Relaxed structures from a DFT study of Cl on Se's site next to Cl on Se's site in WSe2 (P63/mmc); 2H polytype, at the measured lattice

They can include metastable forms, forms that only their symmetry keeps from distorting, and reference structures, such as a clean host or a free molecule. Many lattices were held, and may come from another functional. Learned potentials proposed many of the starting structures, and made any amorphous part.

A supercell with the defect (2 Cl, 46 Se and 24 W atoms), relaxed in r2SCAN:
72
Lattice="-9.846 5.6846 0 -9.846 -5.6846 0 3.282 0 12.96" pbc="T T T"
Se -8.193 -4.74 1.574
Se -13.121 -1.896 1.576
Se -9.838 -1.895 1.568
Se -6.555 -1.899 1.574
Se -3.276 -1.896 1.573
Se -14.761 0.949 1.579
Se -11.482 0.947 1.569
Se -8.194 0.949 1.573
Se -4.916 0.949 1.573
Se -1.635 0.946 1.57
Se -9.835 3.792 1.574
Se -6.559 3.788 1.58
W -9.836 -3.789 3.236
W -6.554 -3.791 3.244
W -14.761 -0.946 3.243
W -11.477 -0.947 3.236
W -8.195 -0.948 3.236
W -4.914 -0.946 3.24
W -1.632 -0.946 3.238
W -13.118 1.894 3.241
W -9.837 1.894 3.236
W -6.554 1.894 3.244
W -3.272 1.893 3.239
W -8.195 4.737 3.245
Se -8.201 -4.736 4.908
Se -13.12 -1.897 4.902
Se -9.837 -1.895 4.899
Se -6.557 -1.894 4.907
Se -3.274 -1.895 4.906
Se -14.758 0.947 4.912
Se -11.476 0.948 4.902
Se -8.201 0.944 4.906
Se -4.913 0.948 4.907
Se -1.631 0.949 4.906
Se -9.841 3.788 4.906
Se -6.556 3.789 4.911
Cl -11.498 -0.948 7.837
Se -6.533 -3.815 8.049
Se -4.936 -0.941 8.035
Se -1.656 -0.9 8.046
Se -6.607 1.879 8.036
Se -8.214 4.737 8.033
Se -9.834 -3.724 8.089
Se -14.73 -0.991 8.088
Se -8.254 -0.988 8.091
Se -13.068 1.884 8.089
Se -9.912 1.881 8.091
Se -3.304 1.959 8.09
W -8.163 -4.759 9.72
W -6.531 -1.934 9.721
W -12.948 -1.784 9.722
W -10.039 -1.783 9.72
W -3.289 -1.837 9.721
W -11.491 0.731 9.72
W -14.741 0.93 9.721
W -8.224 0.943 9.72
W -4.991 0.94 9.72
W -1.646 0.981 9.72
W -9.873 3.849 9.72
W -6.614 3.751 9.718
Se -8.255 -0.987 11.349
Se -9.911 1.882 11.349
Se -6.533 -3.815 11.391
Se -9.833 -3.724 11.351
Se -14.732 -0.991 11.353
Se -4.936 -0.941 11.406
Se -1.654 -0.901 11.395
Se -13.068 1.883 11.353
Se -6.606 1.881 11.402
Se -3.303 1.958 11.352
Se -8.213 4.736 11.405
Cl -11.502 -0.947 11.603

A supercell with the defect (2 Cl, 46 Se and 24 W atoms), relaxed in HSE06:
72
Lattice="-9.846 5.6846 0 -9.846 -5.6846 0 3.282 0 12.96" pbc="T T T"
Se -8.191 -4.74 1.587
Se -13.118 -1.897 1.59
Se -9.835 -1.895 1.582
Se -6.553 -1.899 1.587
Se -3.273 -1.897 1.586
Se -14.758 0.949 1.591
Se -11.479 0.946 1.584
Se -8.192 0.948 1.585
Se -4.912 0.949 1.586
Se -1.632 0.945 1.586
Se -9.833 3.792 1.586
Se -6.556 3.788 1.592
W -9.834 -3.79 3.237
W -6.551 -3.791 3.244
W -14.758 -0.947 3.243
W -11.474 -0.947 3.237
W -8.193 -0.948 3.237
W -4.912 -0.947 3.24
W -1.629 -0.947 3.239
W -13.116 1.894 3.241
W -9.834 1.894 3.237
W -6.552 1.894 3.243
W -3.269 1.893 3.24
W -8.193 4.737 3.244
Se -8.197 -4.737 4.895
Se -13.118 -1.897 4.89
Se -9.834 -1.896 4.889
Se -6.554 -1.894 4.894
Se -3.271 -1.895 4.893
Se -14.756 0.947 4.898
Se -11.474 0.948 4.89
Se -8.197 0.944 4.893
Se -4.911 0.947 4.895
Se -1.627 0.948 4.894
Se -9.837 3.788 4.894
Se -6.553 3.788 4.897
Cl -11.503 -0.948 7.864
Se -4.939 -0.941 8.049
Se -6.61 1.879 8.047
Se -8.219 4.738 8.048
Se -6.533 -3.816 8.06
Se -9.835 -3.722 8.102
Se -14.734 -0.994 8.101
Se -8.257 -0.989 8.104
Se -1.659 -0.898 8.056
Se -13.068 1.885 8.103
Se -9.914 1.882 8.104
Se -3.307 1.958 8.104
W -8.163 -4.756 9.719
W -6.534 -1.938 9.72
W -12.947 -1.783 9.721
W -10.043 -1.779 9.719
W -3.288 -1.834 9.721
W -11.491 0.728 9.72
W -14.743 0.931 9.719
W -8.225 0.944 9.719
W -4.997 0.941 9.72
W -1.648 0.98 9.72
W -6.618 3.747 9.719
W -9.88 3.85 9.719
Se -9.834 -3.721 11.337
Se -14.735 -0.992 11.338
Se -8.257 -0.988 11.336
Se -13.068 1.884 11.337
Se -9.914 1.882 11.336
Se -3.308 1.958 11.338
Se -6.532 -3.816 11.378
Se -4.94 -0.941 11.392
Se -1.658 -0.899 11.384
Se -6.61 1.88 11.392
Se -8.218 4.737 11.389
Cl -11.506 -0.947 11.575

A supercell with the defect (2 Cl, 46 Se and 24 W atoms), relaxed in PBEsol:
72
Lattice="-9.846 5.6846 0 -9.846 -5.6846 0 3.282 0 12.96" pbc="T T T"
Se -8.19 -4.739 1.57
Se -13.118 -1.896 1.572
Se -9.835 -1.894 1.565
Se -6.552 -1.898 1.57
Se -3.273 -1.896 1.569
Se -14.758 0.95 1.574
Se -11.479 0.947 1.566
Se -8.192 0.949 1.569
Se -4.913 0.949 1.569
Se -1.632 0.946 1.567
Se -9.833 3.791 1.57
Se -6.555 3.788 1.574
W -9.833 -3.788 3.236
W -6.55 -3.79 3.244
W -14.758 -0.946 3.242
W -11.474 -0.946 3.237
W -8.193 -0.948 3.236
W -4.911 -0.946 3.24
W -1.629 -0.946 3.238
W -13.115 1.894 3.24
W -9.834 1.894 3.236
W -6.551 1.895 3.243
W -3.269 1.894 3.239
W -8.192 4.738 3.243
Se -8.197 -4.736 4.911
Se -13.118 -1.896 4.906
Se -9.834 -1.895 4.904
Se -6.555 -1.893 4.91
Se -3.271 -1.895 4.909
Se -14.756 0.948 4.915
Se -11.474 0.948 4.906
Se -8.197 0.944 4.909
Se -4.91 0.948 4.911
Se -1.628 0.949 4.91
Se -9.837 3.788 4.909
Se -6.553 3.789 4.913
Cl -11.501 -0.95 7.869
Se -6.536 -3.816 8.047
Se -4.939 -0.941 8.03
Se -1.661 -0.901 8.043
Se -6.609 1.879 8.032
Se -8.216 4.736 8.027
Se -9.833 -3.726 8.086
Se -14.737 -0.991 8.084
Se -8.253 -0.989 8.089
Se -13.072 1.887 8.088
Se -9.913 1.883 8.088
Se -3.31 1.955 8.087
W -8.168 -4.764 9.72
W -6.531 -1.932 9.722
W -12.955 -1.787 9.722
W -10.038 -1.785 9.719
W -3.297 -1.837 9.722
W -11.494 0.734 9.72
W -14.743 0.93 9.721
W -8.227 0.942 9.72
W -4.994 0.938 9.721
W -1.649 0.981 9.72
W -9.872 3.849 9.719
W -6.618 3.752 9.719
Se -6.536 -3.816 11.395
Se -9.833 -3.726 11.354
Se -14.738 -0.993 11.357
Se -8.254 -0.988 11.352
Se -4.939 -0.94 11.413
Se -1.657 -0.901 11.397
Se -13.071 1.886 11.356
Se -9.913 1.885 11.35
Se -6.61 1.881 11.407
Se -3.309 1.955 11.355
Se -8.216 4.734 11.411
Cl -11.507 -0.948 11.57

A supercell with the defect (2 Cl, 46 Se and 24 W atoms), relaxed in RPBE:
72
Lattice="-9.846 5.6846 0 -9.846 -5.6846 0 3.282 0 12.96" pbc="T T T"
Se -8.194 -4.736 1.549
Se -9.839 -1.892 1.544
Se -3.278 -1.892 1.55
Se -11.483 0.95 1.548
Se -1.636 0.949 1.549
Se -8.195 0.953 1.549
Se -4.918 0.952 1.549
Se -9.837 3.795 1.55
Se -13.121 -1.893 1.554
Se -6.556 -1.896 1.552
Se -14.762 0.953 1.555
Se -6.56 3.791 1.557
W -9.836 -3.785 3.236
W -6.554 -3.788 3.245
W -14.761 -0.942 3.243
W -11.477 -0.944 3.238
W -8.197 -0.944 3.236
W -4.915 -0.942 3.241
W -1.632 -0.944 3.239
W -13.119 1.899 3.241
W -9.837 1.898 3.237
W -6.555 1.897 3.244
W -3.273 1.896 3.24
W -8.196 4.741 3.244
Se -8.201 -4.733 4.932
Se -13.122 -1.894 4.926
Se -9.837 -1.893 4.925
Se -6.559 -1.89 4.93
Se -3.275 -1.891 4.93
Se -8.202 0.948 4.931
Se -14.758 0.951 4.936
Se -11.478 0.952 4.924
Se -4.914 0.952 4.932
Se -1.631 0.952 4.93
Se -9.841 3.791 4.93
Se -6.556 3.793 4.933
Cl -11.496 -0.952 7.824
Se -6.533 -3.818 8.027
Se -4.936 -0.945 8.007
Se -1.656 -0.907 8.023
Se -6.605 1.878 8.013
Se -8.212 4.733 8.006
Se -9.829 -3.732 8.066
Se -14.733 -0.993 8.064
Se -8.247 -0.992 8.069
Se -13.071 1.884 8.068
Se -9.908 1.882 8.068
Se -3.306 1.951 8.066
W -8.165 -4.768 9.72
W -6.526 -1.934 9.721
W -12.955 -1.792 9.721
W -10.03 -1.791 9.718
W -3.294 -1.84 9.721
W -11.491 0.737 9.719
W -14.741 0.927 9.721
W -8.223 0.94 9.719
W -4.989 0.934 9.72
W -1.645 0.977 9.719
W -9.868 3.846 9.719
W -6.614 3.751 9.719
Se -6.534 -3.818 11.414
Se -9.829 -3.73 11.372
Se -14.735 -0.995 11.376
Se -8.249 -0.991 11.37
Se -4.935 -0.943 11.434
Se -1.653 -0.906 11.416
Se -13.069 1.884 11.375
Se -9.909 1.882 11.369
Se -6.605 1.877 11.425
Se -3.304 1.951 11.372
Se -8.213 4.731 11.433
Cl -11.502 -0.951 11.614
